Computed values

| Crystal | Space group | Method | Remark | Result |
|---|---|---|---|---|
| CdMnO3 | R-3 | r2SCAN+U | - | average spin moment per Mn atom including induced moments 3 μB |
| Hf8Pd3Cu | P4/mmm | r²SCAN | - | stiffness coefficient c11 229 GPa; stiffness coefficient c12 77.2 GPa; stiffness coefficient c13 121 GPa; stiffness coefficient c33 157 GPa; stiffness coefficient c44 73.6 GPa; stiffness coefficient c66 57.1 GPa |
| Yb4Mg3H14 | P-62m | r²SCAN | - | 5d orbital population per Yb atom (occupied states) 1.8; occupied Yb 5d band centre relative to the VBM -4.95 eV; 4f orbital population per Yb atom (occupied states) 13.8; occupied Yb 4f band centre relative to the VBM -0.13 eV; 1s orbital population per H atom (occupied states) 1.3; occupied H 1s band centre relative to the VBM -5.22 eV |
| Fr2K3H5 | C2/m | r2SCAN+rVV10 | - | splitting of the top two valence bands 0.21 eV |
| MoMnAl | I4mm | r²SCAN | - | volume dependence of the magnetic moment, ∂ln m/∂ln V 1.50; bulk modulus of elasticity 142 GPa |
| La2IrTe | R3m | r2SCAN+rVV10 | - | 5d orbital population per La atom (occupied states) 2.0; occupied La 5d band centre relative to EF -2.71 eV; 4f orbital population per La atom (occupied states) 0.2; occupied La 4f band centre relative to EF -2.17 eV; 5d orbital population per Ir atom (occupied states) 8.1; occupied Ir 5d band centre relative to EF -2.41 eV |
| Ti6Al2N | P-3m1 | r²SCAN | metallic, and in good metals electrons carry most of the heat | B/G 1.84; longitudinal wave velocity 7.36 km/s; vt 4.13 km/s; average speed of sound 4.60 km/s; Debye temp. 554 K; lower limit of lattice thermal conductivity 1.4 W m⁻¹ K⁻¹ |
| RbAgTe | Pmma | r2SCAN+SOC | - | spin-orbit-induced spin splitting in the valence band 0.00 meV; valence-band spin-splitting coefficient α 0.00 eV Å; SOC-induced conduction-band spin splitting 0.00 meV; spin-splitting strength α in the conduction band 0.00 eV Å |
| Mg5AlSn4 | P4/mmm | r²SCAN | - | electronic density of states at the Fermi level N(EF) 0.36 per eV per atom |
| Sc3Ru2Si4 | C2/m | r²SCAN | - | bulk modulus B0 135 GPa |
| elpasolite K2NaScF6 | Fm-3m | r²SCAN | - | bulk modulus of elasticity 47.6 GPa |
| Hf2Zr3TaN6 | C2/m | r²SCAN | - | plasma energy 7.56 eV; vF,rms 8.63 ×10⁵ m/s; electrical resistivity times electron MFP 7.80 ×10⁻¹⁶ Ω m²; plasma frequency along the direction where it is lowest 7.13 eV; ħω_p (max) 8.04 eV; product of bulk resistivity and mean free path (ρ0λ) along the optimal axis 7.03 ×10⁻¹⁶ Ω m² |
| ordered LiBr0.8Cl0.2 | P3m1 | r²SCAN | - | electronic band gap at the r2SCAN level without SOC 5.56 eV |
| Sr2BiGaO5 | Cmc21 | r²SCAN | - | pressure coefficient of the band gap dE_g/dP 3.1 meV/GPa; calculated band gap volume deformation potential -0.24 eV; calculated direct-gap volume deformation potential aV 0.17 eV; bulk modulus of elasticity 76.9 GPa |
| BaAu2Sb2 | P4/nmm | r2SCAN+rVV10 | - | ρ × λ (worst axis) 45.1 ×10⁻¹⁶ Ω m² |
| K4B10O15(OH)4 | C2/c | r²SCAN | - | electron effective mass for density of states calculations 0.62 mₑ; CB effective density of states at room temperature 1.2e+19 cm⁻³; energy separation to the next conduction band 0.59 eV; hole effective mass 49 mₑ; m*_DOS,h 17 mₑ; effective density of states at the valence band edge at room temperature 1.8e+21 cm⁻³ |